First-principles data

r2SCAN gives Ca2HfNbAs4 (P2/m) a DOS at E_F with SOC of 0.38 per eV per atom.
r2SCAN gives Hf3NiPd2Ga3 (P-6) a DOS at E_F with SOC of 0.20 per eV per atom.
r2SCAN predicts that Ta4Nb3Co6 (R-3m) has a DOS at E_F with SOC of 0.91 per eV per atom and a cohesive energy per atom with spin-orbit coupling (SOC) of 6.02 eV per atom.
r2SCAN gives BaSrSn4 (P2/m) a DOS at E_F with SOC of 0.06 per eV per atom.
r2SCAN predicts that Y2BiO5 (P2_1/c) has a DOS at E_F with SOC of 0.06 per eV per atom.
r2SCAN+rVV10 gives La6As2TeSe3 (C2/m) a DOS at E_F with SOC of 0.42 per eV per atom.
r2SCAN predicts that Ce2BiON (I-4m2) has a DOS at E_F with SOC of 0.48 per eV per atom.
r2SCAN predicts that Mg2ZnSb2 (Ibam) has a DOS at E_F with SOC of 0.11 per eV per atom.
r2SCAN predicts that Y5PtAg4 (P4/mmm) has a DOS at E_F with SOC of 0.60 per eV per atom.
r2SCAN+rVV10 predicts that CaIn8Bi6 (R-3) has a DOS at E_F with SOC of 0.42 per eV per atom.
r2SCAN gives Pd14PtAl (Amm2) a DOS at E_F with SOC of 1.33 per eV per atom.
r2SCAN predicts that Pt4Sb (Imma) has a DOS at E_F with SOC of 0.49 per eV per atom.
r2SCAN predicts that Ho2Ni2Pb (Cmmm) has a DOS at E_F with SOC of 0.56 per eV per atom.
r2SCAN gives Sc5Pt2Sb (I4/mcm) a DOS at E_F with SOC of 0.66 per eV per atom.
r2SCAN+rVV10 gives Co2GeTa4Se12 (C2/m) a DOS at E_F with SOC of 0.12 per eV per atom.
r2SCAN+rVV10 predicts that Tl3BiSn2Te6 (C2/m) has a DOS at E_F with SOC of 0.52 per eV per atom.
r2SCAN gives Ta2PdS5 (C2/m) a DOS at E_F with SOC of 0.31 per eV per atom.
r2SCAN predicts that La2PtCu3Sn4 (P-4m2) has a DOS at E_F with SOC of 0.41 per eV per atom.
r2SCAN predicts that Zr2Pt9Cu (P4/mmm) has a DOS at E_F with SOC of 0.70 per eV per atom and a cohesive energy per atom with spin-orbit coupling (SOC) of 5.88 eV per atom.
r2SCAN predicts that CuAu4 (C2/m) has a DOS at E_F with SOC of 0.27 per eV per atom.
r2SCAN gives Y2RhPt (Fm-3m) a DOS at E_F with SOC of 0.46 per eV per atom and a cohesive energy per atom with spin-orbit coupling (SOC) of 5.69 eV per atom.
r2SCAN predicts that Lu5Sn3 (P6_3/mcm) has a DOS at E_F with SOC of 0.50 per eV per atom.
r2SCAN gives Zr6GaSn2 (P-62m) a DOS at E_F with SOC of 0.69 per eV per atom.
r2SCAN predicts that YZrPt2 (Amm2) has a DOS at E_F with SOC of 0.60 per eV per atom and a cohesive energy per atom with spin-orbit coupling (SOC) of 6.20 eV per atom.
r2SCAN gives La5FeAu2 (Pbam) a DOS at E_F with SOC of 0.87 per eV per atom.
r2SCAN predicts that Pd2Ag4Au5 (C2/m) has a DOS at E_F with SOC of 0.30 per eV per atom.
r2SCAN predicts that AgAu6Sb (Fmmm) has a DOS at E_F with SOC of 0.28 per eV per atom.
r2SCAN predicts that NbMnFeSn (F-43m) has a DOS at E_F with SOC of 0.38 per eV per atom.
r2SCAN gives η-carbide-type Zr4Pt2O a DOS at E_F with SOC of 0.79 per eV per atom and a cohesive energy per atom with spin-orbit coupling (SOC) of 6.61 eV per atom.
r2SCAN predicts that SrCa3Pt (Cm) has a DOS at E_F with SOC of 0.57 per eV per atom.
r2SCAN predicts that Mg6Au5In (Immm) has a DOS at E_F with SOC of 0.30 per eV per atom.
r2SCAN+rVV10 predicts that Sn3Bi8 (P-1) has a DOS at E_F with SOC of 0.45 per eV per atom.